Calculated properties

Q: What does r2SCAN+rVV10 give for the reaction Si-Si + H2 → Si-H + H-Si of one molecule with one Si-Si bond in Si40C44H60 model of a-SiC:H at 42 at% H (at one 2.29 Å bond picked for a low transition state, with the attacked Si bonded to 2 C and 2 Si, and the leaving Si to 1 H, 2 C and 1 Si at angles of 94°, 107° and 116° to the bond, at the transition state) (remark: the glass is a bond-switching model; other bonds change too)?
A: The magnitude of the imaginary frequency with all other glass atoms fixed is 910 cm-1, the attacked silicon to leaving silicon distance is 2.48 Å, the distance between the attacked Si and the attacking H of the molecule is 1.94 Å, the distance between the molecule's attacking and transferred hydrogen atoms is 1.06 Å and the Si(leaving)–H(transferred) distance is 1.61 Å.

Task: estimate the HSE06-D3(BJ)//r2SCAN+rVV10 result for the etch step (*O)3Si(OH) + H2O(g) → (*O)2Si(OH)2 + *OH (H2O breaking the Si-O back bond, with a neighbouring group of the surface as the proton's relay) on amorphous SiO2 with a surface concentration of 1.4 free –OH sites/nm² (surface Si with pre-reaction bonds to O of 1.62, 1.64, 1.64 and 1.66 Å, of which the 1.64 Å one breaks, lateral cell area 1.45 nm²) (remark: one patch of a glass that a learned potential made; one site of one small amorphous model; the surface is metastable, as it has a lower form).
Answer: theoretical thin-slab energy gap before the reaction step, taking surface states into account 6.90 eV, highest occupied level of the slab relative to the vacuum level before reaction -8.95 eV and energy of the lowest unoccupied state of the initial slab, referenced to vacuum -2.05 eV

Task: estimate the r2SCAN+rVV10 result for one Cl2 molecule in SiOCN (amorphous, 11 at% H, model formula Si40O40N18C10H14) (at the minimum-energy site of one simulation cell, centre 2.32 Å from the closest atom of the guest-free glass, closest contact Cl···H = 2.40 Å) (remark: not checked against measurements; the glass is a bond-switching model; for the intact gas, which may also react with the glass).
Answer: energy of solution from the gas phase (negative if energetically favourable) -0.46 eV and E_sol(with ZPE) − E_sol(without ZPE) 0.03 eV

Q: What does ωB97M-V/SMD//B3LYP-D4 give for the third intermediate in the aqueous cleavage of the Hf-O bond of Hf(OH)3-OSi(OH)3 (a cluster model of a silicate of Hf) by HF2⁻ (3 further explicit waters, etchant at 1 mol/L, a path on which the metal first binds the new group; at this point: with the bond whole and a new group other than water on the metal)?
A: The Wiberg bond index of the Hf–O bond to the leaving group is 0.28, the intrinsic atomic orbital (IAO) charge on the Hf center is 1.78 e and the charge of the departing O atom in the intrinsic atomic orbital basis is -0.87 e.